Computed values

Calculations on Zr₄V₃Fe₃W₂ [R3̄m, No. 166] with r2SCAN meta-GGA yield a lattice constant a of 5.172 Å, a cell parameter along the c axis of 50.92 Å, a mass per unit volume of 8.893 g cm⁻³, a nearest-neighbor distance averaged over all atoms of 2.715 Å and a mean Zr–neighbor distance (16 nearest neighbors) of 3.071 Å.
With DFT-LDA, we obtain for a (112̄0) slab of ordered In₀.₇₅Al₀.₂₅As₀.₅Sb₀.₅ [P3m1, No. 156] (8.8-Å-thick slab) (remark: doubtful: it includes the strain energy of another functional's geometry) a surface energy of 0.44 J/m².
Calculations on La₄In₂O [I4/mmm, No. 139] with HSE06 hybrid DFT yield a heat of formation of -1.19 eV per atom.
Calculations on a (100) slab of ordered Ga₀.₂Al₀.₈N [I4̄, No. 82] (7.0-Å-thick slab) with HSEsol yield a theoretical minimum direct band gap of 1.696 eV.
With HSE06+D3(BJ), we obtain for ordered GaTe₀.₆₂₅Se₀.₁₂₅S₀.₂₅ [Pm, No. 6] a theoretical energy gap of 1.28 eV.
Calculations on a Ga-on-B substitution (site 2 of 3) in hP12-WB₂ [P6₃/mmc, No. 194] (sublattice concentration 1/32) with r2SCAN meta-GGA yield a density of electronic states g(E) within roughly 0.4 eV on either side of the Fermi level of 0.265 states/eV per atom.
With r2SCAN meta-GGA, we obtain for ScPdCuSn [F4̄3m, No. 216] a density of electronic states g(E) within roughly 0.4 eV on either side of the Fermi level of 0.338 states/eV per atom.
With r2SCAN meta-GGA, we obtain for a neutral Si-on-Sn antisite (next to 2 C) in Sn2Si5C6Ge [P1] (28-atom cell) a density of electronic states g(E) within roughly 0.4 eV on either side of the Fermi level of 0.097 states/eV per atom.